Simulation summary

Task: estimate the DFT (r2SCAN) result for KLiGa2H8 (R-3).
Answer: ΔH_f -0.20 eV/atom

Q: What does DFT (r2SCAN) give for Li2Pt4ZnAl (P4/mmm)?
A: The magnetic moment per atom is 0.00 Bohr magnetons per atom.

Task: estimate the r²SCAN+rVV10 result for CsAl2F7 (P6/m).
Answer: density 3.70 g/cm^3, energy above the lowest-energy combination of other phases 17 meV/atom and E_coh 5.21 eV/atom

Task: estimate the hybrid DFT (HSE06) result for Mg2MnAl2N5 (C2).
Answer: theoretical VBM–CBM gap 2.17 eV